Simulation summary

PBEsol on rescaled r2SCAN geometries predicts that a self-supporting film (orientation (110), thickness 1.05 nm) of rhodium aluminide (Pm-3m, No. 221) (5 atomic layers, with 8 Cl atoms/nm² adsorbed in an ordered layer on the top face, 300 K, current along [1-10]) (remark: not checked against measurements; the adsorbed atoms are so close that they probably repel and overlap) has a ballistic conductance normalised to width of 4.56 G₀/nm, a ballistic conductance per unit area of 0.336 ×10¹⁵ S/m², a conductance per unit cross section relative to bulk in the ballistic limit of 0.795, an electrical conductivity normalized to the bulk value for the same constant relaxation time of 0.515 and a ballistic conductance normalised by that of the bare film for the same transport direction of 0.865. PBEsol on rescaled r2SCAN geometries predicts that a self-supporting film (orientation (110), thickness 4.05 nm) of nickel monoaluminide (Pm-3m, No. 221) (20 atomic layers, 300 K, current along [1-10]) (remark: not checked against measurements) has a ballistic conductance normalised to width of 46.9 G₀/nm, a ballistic conductance per unit area of 0.898 ×10¹⁵ S/m², a conductance per unit cross section relative to bulk in the ballistic limit of 0.871 and an electrical conductivity normalized to the bulk value for the same constant relaxation time of 0.787. DFT-PBEsol gives a self-supporting film (orientation (110), thickness 0.73 nm) of cobalt (Fm-3m, No. 225) (6 atomic layers, 300 K, current along [1-10]) (remark: not checked against measurements) a ballistic-limit G/W (chemical potential shift Δμ = -0.2 eV) of 13.8 G₀/nm, a ballistic-limit G/W (chemical potential shift Δμ = -0.1 eV) of 13.5 G₀/nm, a ballistic-limit G/W (chemical potential shift Δμ = +0.1 eV) of 12.3 G₀/nm and a ballistic-limit G/W (chemical potential shift Δμ = +0.2 eV) of 12.9 G₀/nm. PBEsol on rescaled r2SCAN geometries predicts that a free-standing 1.16 nm thick (100) film of Ir (Fm-3m) (6 atomic layers, with 6.7 O atoms/nm² adsorbed in an ordered layer on the top face, 300 K, current along [001]) (remark: not checked against measurements) has a ballistic conductance normalised to width of 20.1 G₀/nm, a ballistic conductance per unit area of 1.35 ×10¹⁵ S/m², a conductance per unit cross section relative to bulk in the ballistic limit of 0.657, an electrical conductivity normalized to the bulk value for the same constant relaxation time of 0.381 and a ballistic conductance normalised by that of the bare film for the same transport direction of 0.765.